DFT results

| formula | symmetry | system | theory | remark | cell spin magnetic moment [μB] | largest on-site spin moment [μB] |
|---|---|---|---|---|---|---|
| orthorhombic magnesium silicon nitride | - | neutral V_{Mg} center, 32-atom supercell | LAK | - | 2 | 0.500 |
| ordered In0.25Ga0.75As | P-43m | neutral V_{In} center, 32-atom supercell | r²SCAN | doubtful: the moment doesn't fit the electron count, so bands are partly filled on this k-mesh | 1.889 | 0.167 |
| ordered Ge1.5Si1.5N4 | P31c | neutral V_{N} center (next to 1 Ge and 2 Si), 28-atom supercell | r²SCAN | - | 1 | 0.207 |
| ScAgO2 | P63/mmc | Mg_{Ag} center, 12.5% Mg doping | revPBE | doubtful: a missing or small moment may come from starting with too little spin, or none | 0.000 | 0.000 |